wurtzite AlN [P63mc], C on N's site next to Ti on Al's site, in its lowest form at each charge; r2SCAN meta-GGA (remark: not checked against measurements); minimum principal component of the elastic dipole tensor for q = 0 (positive = expansive) 3.8 eV; middle principal value of the elastic dipole tensor Pij at q = 0 (positive = expands the crystal) 10.1 eV; highest principal component of the elastic dipole tensor, P_max (charge state 0, positive for expansion of the host) 10.1 eV
ZrHfO4 [Pc], P_i, chemically ordered alloy, most stable configuration on the diffusion path; r2SCAN meta-GGA (remark: a rival form or path lies close; not checked against measurements); lowest principal value of the force dipole tensor at defect charge q = -1, Fermi level at the top of the valence band (positive when it dilates the crystal) 10.3 eV; intermediate principal component of the defect elastic dipole in charge state -1, Fermi energy at the valence-band maximum, positive for a defect that expands the host 26.6 eV; highest principal component of the elastic dipole tensor, P_max (charge state -1, Fermi level at the valence band maximum, positive for expansion of the host) 33.4 eV
α-quartz SiO2 [P3221], Tc_Si, lowest formation energy configuration for each q; DD-r²SCAN (remark: the supercell may bias an open shell's anisotropy; not checked against measurements); lowest principal value of the force dipole tensor at defect charge q = -1, Fermi level at the top of the valence band (positive when it dilates the crystal) 2.0 eV; intermediate principal component of the defect elastic dipole in charge state -1, Fermi energy at the valence-band maximum, positive for a defect that expands the host 6.4 eV; highest principal component of the elastic dipole tensor, P_max (charge state -1, Fermi level at the valence band maximum, positive for expansion of the host) 14.0 eV
α-Al2O3 [R-3c], interstitial Pt, in its lowest form at each charge; HSE06 hybrid DFT (remark: not checked against measurements); minimum principal component of the elastic dipole tensor for q = 0 (positive = expansive) 33.5 eV; middle principal value of the elastic dipole tensor Pij at q = 0 (positive = expands the crystal) 36.5 eV; highest principal component of the elastic dipole tensor, P_max (charge state 0, positive for expansion of the host) 48.6 eV
C [Fd-3m], N on C's site, in its lowest form at each charge; r2SCAN meta-GGA; lowest principal value of the force dipole tensor at defect charge q = -1, Fermi level at the top of the valence band (positive when it dilates the crystal) -4.5 eV; intermediate principal component of the defect elastic dipole in charge state -1, Fermi energy at the valence-band maximum, positive for a defect that expands the host -4.5 eV; highest principal component of the elastic dipole tensor, P_max (charge state -1, Fermi level at the valence band maximum, positive for expansion of the host) 29.4 eV
cubic In2O3, H_i–Si_In pair, lowest formation energy configuration for each q; DD-r²SCAN (remark: not checked against measurements); lowest principal value of the force dipole tensor at defect charge q = +2, Fermi level at the top of the valence band (positive when it dilates the crystal) -8.6 eV; intermediate principal component of the defect elastic dipole in charge state +2, Fermi energy at the valence-band maximum, positive for a defect that expands the host -6.3 eV; highest principal component of the elastic dipole tensor, P_max (charge state +2, Fermi level at the valence band maximum, positive for expansion of the host) -1.0 eV
Al [Fm-3m], V_Al–Ru_Al pair, in the lowest-energy configuration along its migration path; RPBE (remark: a rival form or path lies close; the same calculation in PBEsol missed its lab check); lowest principal elastic dipole moment (positive sign: defect expands the lattice) -7.6 eV; intermediate principal elastic dipole component (sign convention: positive = expansive) -7.6 eV; largest eigenvalue of the defect force-dipole tensor (positive when the defect expands the lattice) -6.5 eV
α-quartz GeO2 [P3121], B_i, in the lowest-energy configuration along its migration path; HSE06 hybrid DFT (remark: not checked against measurements); lowest principal value of the force dipole tensor at defect charge q = +1, Fermi level at the top of the valence band (positive when it dilates the crystal) -3.4 eV; intermediate principal component of the defect elastic dipole in charge state +1, Fermi energy at the valence-band maximum, positive for a defect that expands the host 0.1 eV; highest principal component of the elastic dipole tensor, P_max (charge state +1, Fermi level at the valence band maximum, positive for expansion of the host) 8.6 eV
monoclinic HfO2, Zr_i, in the lowest-energy configuration along its migration path; GGA-PBEsol (remark: a rival form or path lies close; not checked against measurements); lowest principal value of the force dipole tensor at defect charge q = +4, Fermi level at the top of the valence band (positive when it dilates the crystal) 13.1 eV; intermediate principal component of the defect elastic dipole in charge state +4, Fermi energy at the valence-band maximum, positive for a defect that expands the host 24.3 eV; highest principal component of the elastic dipole tensor, P_max (charge state +4, Fermi level at the valence band maximum, positive for expansion of the host) 33.6 eV
wurtzite GaN [P63mc], Zr_i, in the lowest-energy configuration along its migration path; r2SCAN meta-GGA (remark: a rival form or path lies close; a doubtful electronic state; not checked against measurements); lowest principal value of the force dipole tensor at defect charge q = +2, Fermi level at the top of the valence band (positive when it dilates the crystal) 27.1 eV; intermediate principal component of the defect elastic dipole in charge state +2, Fermi energy at the valence-band maximum, positive for a defect that expands the host 33.0 eV; highest principal component of the elastic dipole tensor, P_max (charge state +2, Fermi level at the valence band maximum, positive for expansion of the host) 34.1 eV
θ-Al2Cu [I4/mcm], Ga_Cu; GGA-PBEsol (remark: not checked against measurements); lowest principal elastic dipole moment (positive sign: defect expands the lattice) 4.1 eV; intermediate principal elastic dipole component (sign convention: positive = expansive) 4.1 eV; largest eigenvalue of the defect force-dipole tensor (positive when the defect expands the lattice) 5.7 eV
m-ZrO2, V_Zr, lowest formation energy configuration for each q; DD-r²SCAN (remark: not checked against measurements); lowest principal value of the force dipole tensor at defect charge q = -4, Fermi level at the top of the valence band (positive when it dilates the crystal) 2.5 eV; intermediate principal component of the defect elastic dipole in charge state -4, Fermi energy at the valence-band maximum, positive for a defect that expands the host 9.0 eV; highest principal component of the elastic dipole tensor, P_max (charge state -4, Fermi level at the valence band maximum, positive for expansion of the host) 22.6 eV
cubic BAs, H_i–H_i pair, lowest formation energy configuration for each q; r2SCAN meta-GGA (remark: not checked against measurements); minimum principal component of the elastic dipole tensor for q = 0 (positive = expansive) 6.8 eV; middle principal value of the elastic dipole tensor Pij at q = 0 (positive = expands the crystal) 6.8 eV; highest principal component of the elastic dipole tensor, P_max (charge state 0, positive for expansion of the host) 17.0 eV
β-Si3N4 [P63/m], Re on Si's site, in its lowest form at each charge; r2SCAN meta-GGA (remark: not checked against measurements); lowest principal value of the force dipole tensor at defect charge q = -1, Fermi level at the top of the valence band (positive when it dilates the crystal) 6.0 eV; intermediate principal component of the defect elastic dipole in charge state -1, Fermi energy at the valence-band maximum, positive for a defect that expands the host 17.3 eV; highest principal component of the elastic dipole tensor, P_max (charge state -1, Fermi level at the valence band maximum, positive for expansion of the host) 18.4 eV
4H-SiC [P63mc], interstitial Zn, in the lowest form on its migration path; GGA-PBEsol (remark: a rival form or path lies close; not checked against measurements); minimum principal component of the elastic dipole tensor for q = 0 (positive = expansive) 16.3 eV; middle principal value of the elastic dipole tensor Pij at q = 0 (positive = expands the crystal) 18.9 eV; highest principal component of the elastic dipole tensor, P_max (charge state 0, positive for expansion of the host) 27.0 eV
MgO [Fm-3m], V_O–V_O pair, lowest formation energy configuration for each q; DD-r²SCAN (remark: the pair may not be bound; a doubtful electronic state; not checked against measurements); lowest principal value of the force dipole tensor at defect charge q = +2, Fermi level at the top of the valence band (positive when it dilates the crystal) 6.7 eV; intermediate principal component of the defect elastic dipole in charge state +2, Fermi energy at the valence-band maximum, positive for a defect that expands the host 7.3 eV; highest principal component of the elastic dipole tensor, P_max (charge state +2, Fermi level at the valence band maximum, positive for expansion of the host) 7.9 eV